First-principles data

gas-phase ion-pair formation e⁻ + MoOCl(OMe) → MoOCl⁻ + OCH3⁺ (rearranged) + e⁻ / CCSD(T)//ωB97X-D3(BJ) (remark: not checked against measurements; some of this molecule's thresholds have a large triples correction; a ground state's spin is unsure) / thermochemical threshold energy at 0 K: 9.77 eV
gaseous Nb(NtBu)Br⁺, doublet, cation of: bromo(tert-butylimido)niobium / ωB97X-D3(BJ) / Hirshfeld charge on the Nb atom: 1.00 e / Hirshfeld charge on the tert-butylimido ligand: 0.04 e / Hirshfeld charge on the Br atom: -0.04 e / Hirshfeld spin population on the Nb atom: 1.03 / Hirshfeld spin population on the tert-butylimido ligand: -0.05 / Hirshfeld spin population on the Br atom: 0.02
(1̄11) facet of monoclinic HfO₂ hydroxylated to 2.3 terminal and 2.3 bridging OH sites per nm², band of the rock of CH3 bonded to N (the highest in wavenumber of 3 such; one mode per cell) at the reacting site after the step O-H* + SiMe2(NMe2)2 → O-SiMe2(NMe2)* + HNMe2, 1.3 nm² cell / r2SCAN+rVV10 (remark: such values missed their lab check in r2SCAN+rVV10; the product may have lower forms) / harmonic wavenumber: 1241 cm-1
amorphous In-Zn oxide (In:Zn = 1:2), Zn atom (bonded to 4 O; 3.60 Å from the defect) (the higher in shift of 2 such) at an O vacancy holding one H (charge -1; as H on metal; the missing O was bonded to 1 In and 3 Zn; nearest metals In at 1.9 Å, Zn at 1.9 Å, Zn at 2.3 Å, Zn at 2.4 Å and Zn at 3.6 Å) / r2SCAN (remark: not checked against measurements; a learned potential made the glass; it may ionize in a larger cell; metals trap two of the electrons, and in HSE06 such forms are almost never as stable as charge +1; without the cell's charged background, about 0.2 eV higher per unit of positive charge; with the core hole its sign may differ) / initial-state Zn 1s binding-energy shift (relative to its element's mean in the defect-free film): -0.10 eV / initial-state Zn 1s binding-energy shift (relative to the same atom without the defect): 0.11 eV
InGaZnO₄ in a low-density amorphous state at 4.75 g/cm³, In atom (bonded to 5 O; to 6 O without the defect; 3.00 Å from the defect) at interstitial H (charge -1; as a hydroxyl; nearest metals Ga at 2.4 Å, Zn at 2.5 Å, In at 2.5 Å, Zn at 3.0 Å and In at 3.0 Å) / LAK on r2SCAN geometries (remark: such values missed their lab check, which had only other elements; a learned potential made the glass; it may ionize in a larger cell; metals trap two of the electrons, and in HSE06 such forms are almost never as stable as charge +1) / quadrupole coupling C_Q of ¹¹⁵In: -349 MHz
amorphous silicon oxycarbide with 9% C and no H (modelled as Si42C10O64), one CO molecule, at one cell's lowest site, centred 3.23 Å from the nearest atom of the undisturbed glass, closest contact C to O 3.12 Å / r2SCAN+rVV10 (remark: not checked against measurements; the glass is a bond-switching model; for the intact gas, which may also react with the glass) / solution energy (from the free gas, negative if bound): -0.34 eV / zero-point correction to the solution energy: 0.02 eV
H-saturated 4H-SiC(0001̄) with single-bilayer steps, reaction H* → H(g) (desorption of a radical) at a surface Si atom at a step's edge, 2.62 nm² cell / r2SCAN+rVV10 / length of the Si-H bond before it breaks: 1.50 Å
α-cristobalite SiO2(101) with 4.9 single silanols per nm², band of the Si-O stretch of OH bonded to Si (mixed with the bend of OH bonded to Si; motion of the slab's own bonds; 4 modes per cell) at the reacting site before the step O-H* + InMe3 → O-InMe2* + CH4, 1.6 nm² cell / PBEsol (remark: such values missed their lab check in r2SCAN+rVV10) / harmonic wavenumber (intensity-weighted mean): 905 cm-1